Simulation summary

compound, case, functional, remark, result
"amorphous mixed oxide of indium, gallium and zinc in the atomic proportions 1:4:1", "Ga atom (neighbours O at 1.82, 1.86, 1.88 and 1.88 Å; nearest metal Ga at 2.82 Å; 4.3 Å from the defect) at an O vacancy (charge +1; the missing O was bonded to 1 In and 3 Ga; nearest metals Ga at 1.8 Å, Ga at 2.1 Å, Ga at 2.5 Å, In at 2.5 Å and Ga at 3.2 Å)", HSE06 on r2SCAN geometries, a learned potential made the glass; this form is never the stable one in HSE06, net s spin on the atom (in its PAW sphere) 0.001 electrons; net p spin on the atom (in its PAW sphere) 0.001 electrons; net d spin on the atom (in its PAW sphere) 0.000 electrons
low-density amorphous InGaZnO₄ (5.24 g/cm³), "O atom (neighbours Ga at 1.81 Å (which has 3 O), In at 2.15 Å (5 O), In at 2.18 Å (5 O); 2.79 Å from the defect) at an O vacancy (charge +1; the missing O was bonded to 2 Ga and 2 Zn; nearest metals Ga at 1.7 Å, Ga at 1.9 Å, Zn at 2.5 Å, Zn at 3.3 Å and Zn at 3.7 Å)", HSE06 on r2SCAN geometries, a learned potential made the glass; this form is never the stable one in HSE06, net s spin on the atom (in its PAW sphere) 0.006 electrons; net p spin on the atom (in its PAW sphere) 0.053 electrons
amorphous ternary oxide containing indium and gallium in a mole ratio of 2 to 1, "Ga atom (neighbours O at 1.82, 1.86 and 1.88 Å; nearest metal In at 3.25 Å; 2.13 Å from the defect) with the most spin in its sphere at an O vacancy (charge +1; the missing O was bonded to 1 In and 2 Ga; nearest metals Ga at 2.1 Å, Ga at 2.5 Å, In at 2.6 Å, In at 3.3 Å and Ga at 3.3 Å)", LAK on r2SCAN geometries, a learned potential made the glass; it may ionize in a larger cell; this form is never the stable one in HSE06, net s spin on the atom (in its PAW sphere) 0.122 electrons; net p spin on the atom (in its PAW sphere) 0.098 electrons; net d spin on the atom (in its PAW sphere) -0.001 electrons
amorphous ternary oxide containing indium and zinc in a mole ratio of 5 to 1, "O atom (neighbours In at 2.13 Å (which has 4 O), In at 2.13 Å (5 O), In at 2.30 Å (4 O), In at 2.45 Å (6 O); 2.48 Å from the defect) at an O vacancy (charge +1; the missing O was bonded to 3 In and 1 Zn; nearest metals In at 1.7 Å, Zn at 2.4 Å, In at 2.7 Å, In at 2.9 Å and In at 2.9 Å)", r2SCAN meta-GGA, a learned potential made the glass; it may ionize in a larger cell; this form is never the stable one in HSE06, net s spin on the atom (in its PAW sphere) 0.011 electrons; net p spin on the atom (in its PAW sphere) 0.048 electrons
"amorphous mixed oxide of indium, gallium and zinc in the atomic proportions 4:2:3", "O atom (neighbours Ga at 1.84 Å (which has 3 O), Zn at 1.97 Å (4 O), In at 2.11 Å (5 O), In at 2.63 Å (6 O); 2.82 Å from the defect) at an O vacancy (charge +1; the missing O was bonded to 1 In, 1 Ga and 1 Zn; nearest metals Ga at 1.7 Å, In at 2.0 Å, Zn at 2.3 Å, In at 3.2 Å and Zn at 3.4 Å)", LAK on r2SCAN geometries, a learned potential made the glass; this form is never the stable one in HSE06, net s spin on the atom (in its PAW sphere) 0.003 electrons; net p spin on the atom (in its PAW sphere) 0.055 electrons
amorphous-phase Ga₂O₃, "Ga atom (neighbours O at 1.84, 1.89, 1.91 and 1.94 Å; nearest metal Ga at 2.72 Å; 1.71 Å from the defect) at an O vacancy (charge +1; the missing O was bonded to 3 Ga; nearest metals Ga at 1.7 Å, Ga at 1.7 Å, Ga at 2.5 Å, Ga at 3.1 Å and Ga at 3.1 Å)", LAK on r2SCAN geometries, a learned potential made the glass; this form is never the stable one in HSE06, net s spin on the atom (in its PAW sphere) 0.042 electrons; net p spin on the atom (in its PAW sphere) 0.048 electrons; net d spin on the atom (in its PAW sphere) 0.017 electrons
"amorphous mixed oxide of indium, gallium and zinc in the atomic proportions 1:1:2", "Ga atom (neighbours O at 1.78, 1.82, 1.87 and 2.03 Å; nearest metal Zn at 2.90 Å; 4.48 Å from the defect) at interstitial H (charge 0; as H on metal; nearest metals Zn at 1.6 Å, Zn at 2.1 Å, Zn at 2.8 Å, Zn at 3.2 Å and In at 3.3 Å)", LAK on r2SCAN geometries, a learned potential made the glass; the structure isn't a minimum in HSE06; this form is never the stable one in HSE06, net s spin on the atom (in its PAW sphere) 0.002 electrons; net p spin on the atom (in its PAW sphere) 0.006 electrons; net d spin on the atom (in its PAW sphere) 0.003 electrons
"amorphous mixed oxide of indium, gallium and zinc in the atomic proportions 1:2:1", "Ga atom (neighbours O at 1.85, 1.89, 2.06 and 2.08 Å; H at 1.69 Å; nearest metal Zn at 2.88 Å; 1.69 Å from the defect) at an O vacancy holding one H (charge 0; as H on metal; the missing O was bonded to 2 In, 1 Ga and 1 Zn; nearest metals In at 1.7 Å, Zn at 1.9 Å, Ga at 2.5 Å, In at 2.7 Å and Zn at 3.9 Å)", r2SCAN meta-GGA, a learned potential made the glass; this form is never the stable one in HSE06, net s spin on the atom (in its PAW sphere) 0.026 electrons; net p spin on the atom (in its PAW sphere) 0.029 electrons; net d spin on the atom (in its PAW sphere) 0.008 electrons
"amorphous mixed oxide of indium, gallium and zinc in the atomic proportions 1:3:2", "Zn atom (neighbours O at 1.92, 1.96, 2.03 and 2.49 Å; nearest metal Ga at 2.82 Å; 1.78 Å from the defect) at an O vacancy (charge +1; the missing O was bonded to 1 In, 1 Ga and 2 Zn; nearest metals Ga at 1.6 Å, Zn at 1.8 Å, In at 2.6 Å, Zn at 2.8 Å and Ga at 3.4 Å)", HSE06 on r2SCAN geometries, a learned potential made the glass; this form is never the stable one in HSE06, net s spin on the atom (in its PAW sphere) 0.019 electrons; net p spin on the atom (in its PAW sphere) 0.023 electrons; net d spin on the atom (in its PAW sphere) 0.008 electrons
"amorphous mixed oxide of indium, gallium and zinc in the atomic proportions 3:1:2", "In atom (neighbours O at 2.08, 2.09, 2.12, 2.19 and 2.33 Å; nearest metal Ga at 3.15 Å; 2.22 Å from the defect) at an O vacancy (charge +1; the missing O was bonded to 4 In; nearest metals In at 1.9 Å, In at 2.2 Å, In at 2.3 Å, In at 2.4 Å and Ga at 3.4 Å)", r2SCAN meta-GGA, a learned potential made the glass; it may ionize in a larger cell, net s spin on the atom (in its PAW sphere) 0.003 electrons; net p spin on the atom (in its PAW sphere) 0.001 electrons; net d spin on the atom (in its PAW sphere) 0.002 electrons
amorphous In-Ga-Zn oxide (In:Ga:Zn = 2:2:1), "Ga atom (neighbours O at 1.82, 1.83, 1.88 and 1.92 Å; nearest metal Ga at 3.08 Å; 2.44 Å from the defect) at interstitial H (charge 0; as H on metal; nearest metals In at 2.3 Å, Ga at 2.3 Å, In at 2.4 Å, Ga at 2.4 Å and Ga at 2.9 Å)", HSE06 on r2SCAN geometries, a learned potential made the glass; this form is never the stable one in HSE06, net s spin on the atom (in its PAW sphere) -0.003 electrons; net p spin on the atom (in its PAW sphere) -0.004 electrons; net d spin on the atom (in its PAW sphere) -0.001 electrons
amorphous In-Ga-Zn oxide (In:Ga:Zn = 1:1:4), "In atom (neighbours O at 2.08, 2.10, 2.12, 2.16 and 2.36 Å; H at 2.41 Å; nearest metal Ga at 3.06 Å; 2.41 Å from the defect) at interstitial H (charge 0; as H on metal; nearest metals Zn at 1.8 Å, Zn at 2.0 Å, In at 2.4 Å, Zn at 2.6 Å and In at 3.0 Å)", LAK on r2SCAN geometries, a learned potential made the glass; the structure isn't a minimum in HSE06; this form is never the stable one in HSE06, net s spin on the atom (in its PAW sphere) -0.002 electrons; net p spin on the atom (in its PAW sphere) -0.002 electrons; net d spin on the atom (in its PAW sphere) 0.002 electrons
amorphous ternary oxide containing indium and zinc in a mole ratio of 1 to 3, "Zn atom (neighbours O at 1.91, 1.92 and 2.01 Å; nearest metal Zn at 3.01 Å; 2.0 Å from the defect) at an O vacancy (charge +1; the missing O was bonded to 1 In and 3 Zn; nearest metals Zn at 1.8 Å, Zn at 2.0 Å, Zn at 2.4 Å, In at 2.6 Å and Zn at 3.1 Å)", r2SCAN meta-GGA, a learned potential made the glass; it may ionize in a larger cell; this form is never the stable one in HSE06, net s spin on the atom (in its PAW sphere) 0.029 electrons; net p spin on the atom (in its PAW sphere) 0.034 electrons; net d spin on the atom (in its PAW sphere) 0.008 electrons
"amorphous mixed oxide of indium, gallium and zinc in the atomic proportions 1:3:6", "O atom (neighbours Zn at 1.94 Å (which has 4 O), Zn at 2.00 Å (4 O), Zn at 2.02 Å (4 O), Zn at 2.15 Å (5 O); 2.38 Å from the defect) with the most spin in its sphere at interstitial H (charge 0; as H on metal; nearest metals Zn at 1.7 Å, Zn at 1.7 Å, Zn at 2.6 Å, Zn at 3.3 Å and Ga at 3.4 Å)", LAK on r2SCAN geometries, a learned potential made the glass; the structure isn't a minimum in HSE06; this form is never the stable one in HSE06, net s spin on the atom (in its PAW sphere) 0.006 electrons; net p spin on the atom (in its PAW sphere) 0.259 electrons
amorphous ternary oxide containing indium and zinc in a mole ratio of 1 to 2, "O atom (neighbours In at 2.16 Å (which has 4 O), In at 2.25 Å (6 O), In at 2.37 Å (6 O), In at 2.44 Å (6 O); 2.66 Å from the defect) at an O vacancy (charge +1; the missing O was bonded to 2 In and 2 Zn; nearest metals In at 1.8 Å, Zn at 2.0 Å, In at 2.6 Å, Zn at 3.0 Å and Zn at 3.0 Å)", LAK on r2SCAN geometries, a learned potential made the glass; this form is never the stable one in HSE06, net s spin on the atom (in its PAW sphere) 0.005 electrons; net p spin on the atom (in its PAW sphere) 0.092 electrons
amorphous Ga-Zn oxide (Ga:Zn = 2:1), "Zn atom (neighbours O at 1.94, 2.02 and 2.02 Å; H at 1.80 Å; nearest metal Ga at 2.78 Å; 1.8 Å from the defect) at an O vacancy holding one H (charge 0; as H on metal; the missing O was bonded to 2 Ga and 1 Zn; nearest metals Ga at 1.7 Å, Ga at 2.1 Å, Zn at 2.2 Å, Ga at 3.1 Å and Ga at 3.3 Å)", r2SCAN meta-GGA, a learned potential made the glass; it may ionize in a larger cell; this form is never the stable one in HSE06, net s spin on the atom (in its PAW sphere) 0.010 electrons; net p spin on the atom (in its PAW sphere) 0.009 electrons; net d spin on the atom (in its PAW sphere) 0.002 electrons
"amorphous mixed oxide of indium, gallium and zinc in the atomic proportions 2:3:1", "In atom (neighbours O at 2.06, 2.08, 2.10 and 2.16 Å; nearest metal Ga at 3.19 Å; 4.06 Å from the defect) at an O vacancy (charge +1; the missing O was bonded to 1 In, 1 Ga and 1 Zn; nearest metals Ga at 1.7 Å, Zn at 2.0 Å, In at 2.1 Å, In at 3.2 Å and Zn at 3.5 Å)", HSE06 on r2SCAN geometries, a learned potential made the glass; this form is never the stable one in HSE06, net s spin on the atom (in its PAW sphere) 0.007 electrons; net p spin on the atom (in its PAW sphere) 0.003 electrons; net d spin on the atom (in its PAW sphere) 0.000 electrons
amorphous ternary oxide containing gallium and zinc in a mole ratio of 1 to 1, "Ga atom (neighbours O at 1.82, 1.83, 1.84 and 1.88 Å; H at 2.08 Å; nearest metal Zn at 2.87 Å; 2.0 Å from the defect) at an O vacancy holding two H (charge +1; as two H on metals; the missing O was bonded to 2 Ga and 1 Zn; nearest metals Ga at 2.0 Å, Zn at 2.0 Å, Ga at 2.4 Å, Zn at 3.1 Å and Ga at 3.2 Å)", HSE06 on r2SCAN geometries, a learned potential made the glass; the structure isn't a minimum in HSE06; this form is never the stable one in HSE06, net s spin on the atom (in its PAW sphere) -0.003 electrons; net p spin on the atom (in its PAW sphere) 0.003 electrons; net d spin on the atom (in its PAW sphere) 0.011 electrons
amorphous ternary oxide containing indium and gallium in a mole ratio of 1 to 2, "O atom (neighbours Ga at 1.86 Å (which has 3 O), Ga at 1.88 Å (4 O), In at 2.25 Å (6 O); 2.88 Å from the defect) at an O vacancy (charge +1; the missing O was bonded to 1 In and 2 Ga; nearest metals Ga at 1.8 Å, Ga at 1.9 Å, In at 2.0 Å, Ga at 3.0 Å and Ga at 3.3 Å)", HSE06 on r2SCAN geometries, a learned potential made the glass; this form is never the stable one in HSE06, net s spin on the atom (in its PAW sphere) 0.007 electrons; net p spin on the atom (in its PAW sphere) 0.046 electrons
amorphous In-Ga-Zn oxide (In:Ga:Zn = 5:1:6), "Zn atom (neighbours O at 1.93, 1.94, 2.05 and 2.38 Å; nearest metal In at 3.01 Å; 1.83 Å from the defect) at an O vacancy (charge +1; the missing O was bonded to 1 In and 3 Zn; nearest metals Zn at 1.8 Å, In at 2.0 Å, Zn at 2.5 Å, Zn at 2.8 Å and Zn at 3.7 Å)", r2SCAN meta-GGA, a learned potential made the glass; it may ionize in a larger cell; this form is never the stable one in HSE06, net s spin on the atom (in its PAW sphere) 0.020 electrons; net p spin on the atom (in its PAW sphere) 0.026 electrons; net d spin on the atom (in its PAW sphere) 0.012 electrons
amorphous ternary oxide containing gallium and zinc in a mole ratio of 5 to 1, "O atom (neighbours Ga at 1.83 Å (which has 4 O), Ga at 1.97 Å (5 O), Zn at 2.00 Å (3 O); 3.5 Å from the defect) at an O vacancy holding one H (charge 0; as H on metal; the missing O was bonded to 3 Ga; nearest metals Ga at 1.8 Å, Ga at 1.9 Å, Ga at 2.8 Å, Ga at 2.9 Å and Zn at 3.4 Å)", r2SCAN meta-GGA, a learned potential made the glass; the structure isn't a minimum in HSE06; this form is never the stable one in HSE06, net s spin on the atom (in its PAW sphere) 0.003 electrons; net p spin on the atom (in its PAW sphere) 0.028 electrons
"amorphous mixed oxide of indium, gallium and zinc in the atomic proportions 3:2:1", "In atom (neighbours O at 2.06, 2.10, 2.13, 2.14 and 2.36 Å; nearest metal In at 3.35 Å; 5.59 Å from the defect) at an O vacancy holding one H (charge 0; as H on metal; the missing O was bonded to 1 In, 1 Ga and 1 Zn; nearest metals Ga at 1.9 Å, In at 2.0 Å, Zn at 2.3 Å, In at 2.8 Å and Ga at 3.0 Å)", HSE06 on r2SCAN geometries, a learned potential made the glass; it may ionize in a larger cell; this form is never the stable one in HSE06, net s spin on the atom (in its PAW sphere) 0.003 electrons; net p spin on the atom (in its PAW sphere) 0.001 electrons; net d spin on the atom (in its PAW sphere) 0.000 electrons
amorphous ternary oxide containing indium and zinc in a mole ratio of 2 to 1, "In atom (neighbours O at 2.07, 2.10, 2.11 and 2.33 Å; nearest metal In at 3.09 Å; 2.16 Å from the defect) at an O vacancy holding one H (charge 0; as H on metal; the missing O was bonded to 4 In; nearest metals In at 2.0 Å, In at 2.2 Å, In at 2.2 Å, In at 2.7 Å and Zn at 3.6 Å)", HSE06 on r2SCAN geometries, a learned potential made the glass; it may ionize in a larger cell; this form is never the stable one in HSE06, net s spin on the atom (in its PAW sphere) 0.046 electrons; net p spin on the atom (in its PAW sphere) 0.036 electrons; net d spin on the atom (in its PAW sphere) 0.008 electrons
"amorphous mixed oxide of indium, gallium and zinc in the atomic proportions 2:1:1", "O atom (neighbours Ga at 1.92 Å (which has 4 O), Zn at 2.00 Å (4 O), In at 2.14 Å (4 O), Zn at 2.24 Å (5 O); 2.98 Å from the defect) at an O vacancy (charge +1; the missing O was bonded to 3 In and 1 Zn; nearest metals In at 1.9 Å, Zn at 2.2 Å, In at 2.3 Å, In at 2.4 Å and Ga at 3.3 Å)", HSE06 on r2SCAN geometries, a learned potential made the glass; this form is never the stable one in HSE06, net s spin on the atom (in its PAW sphere) 0.006 electrons; net p spin on the atom (in its PAW sphere) 0.075 electrons